Simulation summary

TiPd$_2$Zn(110) surface in P4/mmm, no. 123 (9.1 Å film) was studied in DFT-PBE, where its theoretical band-gap energy equals 0.00 eV.
Within DFT-PBEsol, Hf$_7$TaC$_5$ in Cm, no. 8 is found to have a formation enthalpy of -0.81 eV per atom.
A two-dimensional (2D) nanosheet of As$_2$Se$_3$ in P2$_1$/c, no. 14 (1 layer) was studied in DFT-HSE06, where its theoretical band-gap energy equals 2.22 eV. Measurements on bulk As2Se3 (monoclinic, P21/c) find an optical gap of 2.0 eV (single crystal, 10 K, direct-transition fit to absorption edge).
Cu3TaSe4 in P-43m was studied in DFT-PBEsol, where its formation enthalpy equals -0.48 eV per atom.
MgZr2O5 in Cmcm was studied in SevenNet-0+D3(BJ) (machine-learned potential), where its compression modulus equals 141 GPa.
Sb substituting for Si in olivine-type Mn2SiS4 in Pnma (1 in 4) was studied in DFT-PBEsol (remark: not the ground state; doubtful: the moment doesn't fit the electron count, so bands are partly filled on this k-mesh), where its total spin moment per cell equals 38.54 Bohr magnetons and its largest single-site spin moment (m$_{max}$) equals 4.302 Bohr magnetons.
A Sb$_{Sn}$ center (next to 3 S and 3 Se) in Sn$_4$S$_5$Se$_3$ in R3m, no. 160 (12.5% Sb) was studied in DFT-r2SCAN, where its theoretical HOMO-LUMO energy gap ΔE$_{HL}$ equals 0.000 eV.
Within DFT (LDA), RhCu in P-6m2 is found to have a density of electronic states g(E) within roughly 0.2 eV on either side of the Fermi level of 1.518 states/eV per atom and a Fermi velocity averaged over the Fermi surface of 2.620 10⁵ m/s.
Within DFT-PBEsol, Sn(0001) surface in P6$_3$/mmc, no. 194 (7.5 Å film, hydrogen-capped) is found to have an ionization energy of 4.66 eV.
Al$_2$PAs(11$\bar{2}$0) surface in R3m, no. 160 (3.9 Å film) was studied in PBE+D3(BJ), where its theoretical minimum direct band gap equals 2.255 eV.
A two-dimensional (2D) nanosheet of Sb$_2$Se$_3$ in Pnma, no. 62 (1 layer) was studied in DFT (LDA), where its electron affinity χ equals 4.60 eV. In the lab, Sb2Se3 (Pnma) shows an electron affinity of 4.15 eV.
WMoSb$_2$ in P$\bar{6}$m2, no. 187 was studied in DFT-PBE, where its atomic volume equals 20.0 Å3/atom.